Calculated properties

bare (100) face of TiN, tricarbonyl(cycloheptatriene)molybdenum adsorbed on a full inhibitor layer of butanal (bound by butanal → C4H7O* + ½ H2; 5.6 per nm²), surface cell area 1.78 nm², p = 10 Pa / transition-state theory on rev-vdW-DF2//r2SCAN+rVV10 (remark: not checked against measurements; its electronic state is in doubt; with estimated vibrations) / common logarithm of the fraction of sites occupied by the intact molecule at equilibrium at 250 °C, disregarding reactions: -9.8
amorphous HfO$_2$ surface bearing 6.7 OH groups per nm², MoCl5 adsorbed on a full inhibitor layer of butylphosphonic acid (bound by BuPO3H2 + OH* → PC4H10O3* + H2O; 3.3 per nm²), surface cell area 1.19 nm², p = 10 Pa / transition-state theory on optB88-vdW//r2SCAN+rVV10 (remark: not checked against measurements; one patch of a glass that a learned potential made; the adsorbed precursor has a lower state, perhaps behind a barrier; with estimated vibrations) / common logarithm of the fraction of sites occupied by the intact molecule at equilibrium at 400 °C, disregarding reactions: -7.9